DFT results

- Ti (hcp) bicrystal with a (11$\bar{2}$2) symmetric tilt boundary, rotation axis [1$\bar{1}$00]: DFT-r2SCAN (remark: not checked against measurements; r2SCAN puts another bulk phase lower; may depend on the cell's size; the boundary is a wide layer) work of separation to the crystal's plain, relaxed faces 4.14 J/m²
- amorphous phase of In-Ga-Zn-O with 5:1:6 cation stoichiometry, O atom (bonded to 3 In and 1 Zn; 3.24 Å from the defect) at an O vacancy (charge 0; the missing O was bonded to 2 In and 2 Zn; nearest metals Zn at 1.7 Å, In at 1.8 Å, In at 2.0 Å, Zn at 2.4 Å and Zn at 3.1 Å): DFT-r2SCAN (remark: such values missed their lab check; a learned potential made the glass) quadrupole coupling C_Q of ¹⁷O -2.29 MHz, field-gradient asymmetry η 0.37
- CH2 adsorbed on β-Si3N4(0001) with 6.0 NH2 and 6.0 NH per nm², coverage 0.67 per nm², intact: r²SCAN+rVV10 (remark: at best metastable, as a reacted form is lower in r2SCAN+rVV10) deformation energy of the surface 0.49 eV, deformation energy of the adsorbate 0.34 eV, interaction energy of the deformed adsorbate and surface -2.42 eV, nonlocal dispersion term of the adsorption energy -0.11 eV, zero-point energy change on adsorption 0.22 eV, highest harmonic wavenumber of the adsorbate 3022 cm-1
- Mn + Ni system (two neutral atoms in free space), b = 0 trajectory on the lowest electronic state found, as a function of relative translational energy: scalar-relativistic MP2 (remark: not checked against measurements; far from CCSD(T), as second order isn't enough) distance of closest approach (at 30 eV) 1.130 Å
- dissociation of adsorbed Al(CH$_3$O)(CH$_3$)$_2$ into adsorbed Al(CH$_3$)$_2$ and CH$_3$O on the Al-terminated Al$_3$Ta(110) surface: RPBE//rev-vdW-DF2 activation barrier from the adsorbed reactant 0.73 eV, energy of the transition state relative to the gas-phase reactant -0.26 eV
- clean W(110) surface, MoCl5 adsorbed on a full inhibitor layer of methanethiol (bound by MeSH → CH3S* + ½ H2; 8.1 per nm²), less one molecule per cell,, 1.48 nm² supercell: transition-state theory on r²SCAN+rVV10 (remark: not checked against measurements; each molecule is taken to wait as the bound ion; the adsorbed precursor is ionized, so this holds only at about one per cell; the reference layer relaxed to a lower form; with estimated vibrations) Arrhenius activation energy of molecular desorption (400 °C) 2.51 eV, log10 of the prefactor of molecular desorption in s⁻¹ (400 °C) 16.8, log10 of the rate constant of molecular desorption in s⁻¹ (250 °C) -7.4, log10 of the rate constant of molecular desorption in s⁻¹ (400 °C) -2.0, log10 of the rate constant of molecular desorption in s⁻¹ (550 °C) 1.4
- B4 ZnO, Pd$_{Zn}$, net spin moment: 2 μB for charge +2, 3 μB for charge +1: DFT-r2SCAN (remark: a lower electronic state was found; one vibration describes it poorly; one charge would lose its carrier to a band; from an extrapolated curve; such barriers missed their lab check, and real ones can be far lower) Marcus capture barrier (electron capture at charge +2) 0.03 eV, Marcus capture barrier (hole capture at charge +1) 0.65 eV
- I⁺ fragment ion production via e⁻ + SnFI → SnF + I⁺ + 2e⁻ in the gas phase: r²SCAN-D4//ωB97X-D3(BJ) (remark: not checked against measurements) thermochemical threshold energy at 0 K 13.24 eV
- ZrSi$_2$ (Cmcm, #63), Si$_{i}$: RPBE + dilute-defect thermodynamics (remark: not checked against measurements) effective formation energy at low temperature (stoichiometric crystal) 2.83 eV
- SiMe2(NMe2)2 adsorbed on amorphous SiO2 with 4.1 OH per nm², coverage 0.69 per nm², intact: HSE06-D3//r²SCAN+rVV10 (remark: the same calculation in r2SCAN+rVV10 missed its lab check; one small patch, and a learned potential made the glass; the surface is metastable, as it has a lower form) adsorption energy (negative if bound) -1.28 eV
- gaseous AlMe2(OPh), name: dimethyl(phenoxo)aluminium: ωB97X-D3(BJ) Hirshfeld charge on the Al atom 0.63 e, Hirshfeld charge on each methyl ligand -0.18 e, Hirshfeld charge on the phenoxo ligand -0.29 e
- substitutional N on the O site in amorphous Ga-Zn-O (Ga:Zn = 1:5), at an O site with original Zn–O bond lengths of 1.82, 2.05, 2.12 and 2.18 Å: DD-PBE0 (remark: a learned potential made the glass; not checked against measurements, and a related check on crystals missed; one site in one model) reaction energy of filling the O vacancy (negative if favourable) (from ½N2, charge 0 when empty and -1 when filled, Fermi level at the conduction band minimum) -0.17 eV, reaction energy of filling the O vacancy (negative if favourable) (from ½N2, charge +2 when empty and -1 when filled, Fermi level at the conduction band minimum) -1.53 eV
- polar o-Hf$_{0.5}$Zr$_{0.5}$O$_2$ with 3.12% of the cations replaced by Sr and 1.56% of the O sites left vacant as compensation, (111) film, +1% biaxial strain, one Zr$_{16}$Hf$_{15}$SrO$_{63}$ SQS: DFT-PBEsol (remark: not checked against measurements) calculated band gap (counting any defect levels) 3.58 eV
- the gas-phase dissociative ionization e⁻ + BFBr2 → BBr2⁺ + F + 2 e⁻: B2GP-PLYP-D3(BJ)//ωB97X-D3(BJ) (remark: not checked against measurements) thermochemical threshold energy at 0 K 14.02 eV
- Rb + Sb system (two neutral atoms in free space), lowest electronic state found, relative to the separated-atom limit: scalar-relativistic PBE0 (remark: not checked against measurements) interaction energy (2.2 Å apart) 2.961 eV, interaction energy (2.4 Å apart) 1.438 eV, interaction energy (2.6 Å apart) 0.207 eV, interaction energy (2.8 Å apart) -0.441 eV, interaction energy (3 Å apart) -0.896 eV
- clean ($\bar{1}$11) facet of m-HfO$_2$, top Hf atom (originally bonded to 6 O) carrying 3 tfac (the surface has 3 H on its O atoms; tfac = trifluoroacetylacetonate), 1.31 nm² surface cell: r²SCAN+rVV10 (remark: a state may be metastable; crowded by its periodic images) Bader charge of the Hf atom 2.69 e, total Bader charge of the ligands -2.37 e, outward displacement of the Hf atom 1.48 Å, length of the Hf atom's shortest bond to the surface 1.92 Å, number of the Hf atom's remaining bonds to the surface 3
- an O vacancy in amorphous In-Ga-Zn oxide (In:Ga:Zn = 1:4:1), 174-atom sample no. 3, Fermi level at the conduction band minimum, against ½O2: DFT-r2SCAN (remark: a learned potential made the glass; not checked against measurements) lowest formation energy plus long-range migration barrier (charge +2) 4.27 eV
- the gas-phase dissociative ionization e⁻ + BMeCl → BCl + CH3⁺ + 2 e⁻: r²SCAN-D4//ωB97X-D3(BJ) (remark: not checked against measurements) thermochemical threshold energy at 0 K 13.14 eV
- tetragonal SnP: DFT-HSE06 (remark: not checked against measurements) Fermi surface area summed over both spins 24.2 Å⁻², mean Fermi velocity 15.4 ×10⁵ m/s, density of states at the Fermi level 0.225 states/(eV atom)
- aqueous cleavage of the Si-O bond of SiF3-OSi(OH)3 (a cluster model of SiO2) by water (helped by NH4⁺), 3 additional explicit water molecules, 1 M etchant, associative mechanism: ωB97M-V/SMD//B3LYP-D4 (remark: this method missed its lab check) gas-phase electronic part of the Gibbs energy barrier at 25 °C 32.1 kJ/mol, continuum solvation part of the Gibbs energy barrier at 25 °C -68.5 kJ/mol, zero-point part of the Gibbs energy barrier at 25 °C 13.2 kJ/mol, thermal enthalpy part of the Gibbs energy barrier at 25 °C -5.5 kJ/mol, entropic (-TΔS) part of the Gibbs energy barrier at 25 °C 68.2 kJ/mol
- Si (Fd-3m), interstitial Al at the 30° Shockley partial, Burgers vector 1/6⟨112⟩, line along ⟨110⟩, glide plane (111), core structure: glide set, with its core atoms paired along the line, one defect per 15.4 Å of line: DFT-r2SCAN distance from Al to its nearest atom (in the bulk, charge +1) 2.48 Å, Löwdin charge of Al (in the bulk, charge +1) 0.24 e
- MoP (P$\bar{6}$m2, #187), freestanding 1.12 nm thick membrane with (10$\bar{1}$0) surface orientation, made, 8 atomic layers thick, inequivalent surfaces, P-terminated top covered by an ordered nitrogen overlayer at 9.7 atoms nm⁻²: RPBE on rescaled r²SCAN geometries (remark: not checked against measurements) adsorption energy per N atom (against ½ N2, negative if bound, without zero-point energy) 1.33 eV
- aqueous-phase Si–H scission of Si(OH)F$_2$-H by the HF$_2$⁻ ion, 3 additional explicit water molecules, 1 M etchant, associative mechanism: LC-ωPBE-D3(BJ)/SMD//B3LYP-D4 (remark: this method missed its lab check) Gibbs energy barrier at 25 °C (largest rise from the reactants or any minimum reached first, even off the path) 53.7 kJ/mol, log10 of the Eyring rate per bond in s⁻¹ (25 °C, 1 mol/L of etchant) 3.4
- amorphous phase of In-Ga-Zn-O with 2:1:1 cation stoichiometry, In atom (bonded to 6 O at 2.09 to 2.26 Å), quenched structure 3, no defects: DFT-r2SCAN (remark: such values missed their lab check, which had only other elements; a learned potential made the glass) quadrupole coupling C_Q of ¹¹⁵In 143 MHz, field-gradient asymmetry η 0.27